First-principles data

PBEsol predicts that SrAlGaGe2O8 (P3) has an average high-frequency dielectric constant of 2.937, a zero-frequency electronic refractive index (directional average) of 1.714 and a refractive index difference ne − no of -0.002.
PET-OMAD-S (machine-learned potential) gives SrZn₂In (F-43m, cubic) an E_form of -0.09 eV per atom.